First-principles data

- VOsB8 (space group P21212): PBE cell volume per atom 8.0 Å3/atom
- TiFeCo2 (space group P4/mmm): r2SCAN magnetization M 1.43 μB/atom
- C6H3N2Br5 (space group P1, No. 1), spin-paired calculation: r2SCAN+D4 ΔHf 0.22 eV/atom
- Sc2ZnO4 (space group Fd-3m, No. 227): r2SCAN ρ 4.38 g/cm3, energy relative to the most stable decomposition products 41 meV per atom, cohesive energy (E_coh) 6.17 eV/atom
- diborane (space group P21/c, No. 14): HSE06 computed direct band gap 6.95 eV
- CoSrTeO6 (space group P312, No. 149): r2SCAN cell volume per atom 13.2 Å3/atom
- LaUO4 (space group R-3m): PBE cell volume per atom 14.1 Å3/atom
- PdNi2Se2 (space group I4/mmm, No. 139): PBEsol+DMFT at 600 K with a fixed double counting, paramagnetic computed paramagnetic-phase band gap from dynamical mean-field theory 0.0 eV, effective mass enhancement from dynamical mean-field theory 1.5, Sommerfeld constant per formula unit calculated within DMFT 12.5 mJ/(mol K²), largest unscreened (instantaneous) local moment along one axis within DMFT 1.05 μB, largest long-lived local moment of the paramagnet along a single axis from dynamical mean-field theory 0.2 μB
- TcLi2O3 (space group C2/m, No. 12): PBEsol frontier d-band width W 1.49 eV, t_max (frontier d bands) 0.424 eV, energy spread of the frontier d-orbital levels 0.13 eV
- TlLaMg2O5 (space group Cmcm): HSE06 computed direct band gap 3.43 eV
- phosphorus oxynitride (space group Cc, No. 9): r2SCAN cell volume per atom 12.6 Å3/atom
- ordered TeBr0.5Cl0.5 (space group C2/m, No. 12): r2SCAN+D4 cell volume per atom 32.3 Å3/atom
- manganese(II) iodide (space group R-3m, No. 166): r2SCAN+rVV10 magnetization M 0.00 μB/atom
- MoGa4 (space group F-43m): r2SCAN cell volume per atom 16.7 Å3/atom
- VReGa8 (space group Pm-3m): r2SCAN ρ 7.00 g/cm3, energy relative to the most stable decomposition products -42 meV per atom, cohesive energy (E_coh) 3.70 eV/atom, DOS at the Fermi level 0.13 per eV per atom
- CoBa4OS4 (space group P4/nmm, No. 129): r2SCAN cell volume per atom 27.5 Å3/atom